We ran r²SCAN on the 13 O atoms (those within 4 Å of the defect) at an O vacancy (charge 0; the missing O was bonded to 3 In and 1 Zn; nearest metals Zn at 1.7 Å, In at 1.8 Å, In at 2.6 Å, In at 3.1 Å and In at 3.3 Å) in a-InGaZnO<sub>4</sub> (cooling rate 3 K/ps) (remark: not checked against measurements; a learned potential made the glass) and found that its average initial-state O 1s core-level binding energy shift relative to the same atoms in the defect-free structure is -0.08 eV.